Calculated properties

- beta-gallium sesquioxide, nitrogen–tin defect pair (N_O–Sn_Ga), lowest-energy structure taken separately for each charge: DFT-HSE06 (remark: the pair may not be bound; the supercell may bias an open shell's anisotropy; not checked against measurements) transition level above the valence band top at a hydrostatic volume change of -1.5% (+2/+1) 1.145 eV, transition level above the valence band top at a hydrostatic volume change of +1.5% (+2/+1) 1.198 eV, transition level above the valence band top at -2% biaxial strain in the (001) plane (+2/+1) 0.860 eV, transition level above the valence band top at +2% biaxial strain in the (001) plane (+2/+1) 1.346 eV, transition level above the valence band top at -1% strain under uniaxial stress along [100] (+2/+1) 1.077 eV, transition level above the valence band top at +1% strain under uniaxial stress along [100] (+2/+1) 1.261 eV
- Se vacancy with added 2 F near the interface of amorphous Al2O3 on monolayer WSe2, at a depth of 1.6 Å in single-layer WSe₂ from interface 1: HISS (remark: one site in one model; the passivant doesn't stay bonded at the defect; includes a wider rearrangement of the stack; the same calculation in HSE06 missed its lab check) transition level above valence band of monolayer WSe2 (-1/-3) 1.58 eV
- a-InGaZnO (In:Ga:Zn = 2:1:3), Zn atom (bonded to 3 O and 1 H; to 4 O without the defect; 1.51 Å from the defect) at an O vacancy holding one H (charge -1; as H on metal; the missing O was bonded to 2 In and 2 Zn; nearest metals Zn at 1.5 Å, In at 1.7 Å, Zn at 2.1 Å, In at 2.5 Å and In at 3.5 Å): DFT-r2SCAN (remark: not checked against measurements; a learned potential made the glass; it may ionize in a larger cell; metals trap two of the electrons, and in HSE06 such forms are almost never as stable as charge +1; without the cell's charged background, about 0.2 eV higher per unit of positive charge; with the core hole its sign may differ) initial-state Zn 1s binding-energy shift (relative to its element's mean in the defect-free film) 0.48 eV, initial-state Zn 1s binding-energy shift (relative to the same atom without the defect) 0.64 eV
- initially bare amorphous InGaZnO4, then modified (O replaced by 2 F: 7.7 per nm²), recoil ejection of ZnF from the surface, kick along the outward normal to the group ZnF as a whole with ligands that it shared with its neighbours, which has 1 Zn-O, 3 Zn-F and 1 F-Ga bonds to the surface and whose Zn lies 1.01 Å below the highest atom, 1.16 nm² cell at 0 K: r²SCAN molecular dynamics (remark: not checked against measurements; may be off, as the trajectory didn't conserve energy well; it passes close to another atom; a learned potential made the glass; the threshold for a recoil of one of its atoms alone could be quite different) threshold recoil energy (at which the Zn leaves as ZnF2) 6.90 eV